First-principles data

[r2SCAN+rVV10] PtCu2Al2 in I-42d: V/N = 16.6 Å^3/atom